formula & system & theory & remark & transition level above valence band of amorphous Al2O3 (+4/+3) [eV] \\
\hline
O-vacancy defect with NH added, near the a-Al₂O₃/a-SiO₂ heterointerface & depth in a-Al₂O₃ = 1.2 Å, relative to interface 1 & DFT-HSE06 & one site in one model; the glass itself may hold the carrier; the passivant doesn't stay bonded at the defect; an unsure charge correction; this method missed its lab check & 0.11 \\